Crystal	Space group	Case	Method	Result
Ba3Ca3TlBi2	#189	element: F	r²SCAN+rVV10	average binding energy of interstitial F 5.70 eV/atom; volume increase of the F-filled structure relative to the unfilled host 1.0 %; number of F atoms inserted per formula unit 1; energy above competing phases after full F insertion 57 meV/atom; mean binding energy of the F atoms taken up on filling 5.70 eV
Ac5SbSe4	#12	-	r²SCAN+rVV10	average binding energy of interstitial F 5.50 eV/atom; volume increase of the F-filled structure relative to the unfilled host 4.0 %; energy above competing phases after full F insertion 93 meV/atom; mean binding energy of the F atoms taken up on filling 5.50 eV; magnitude of ΔV per incorporated F atom 6.6 Å³; number of F atoms inserted per formula unit 2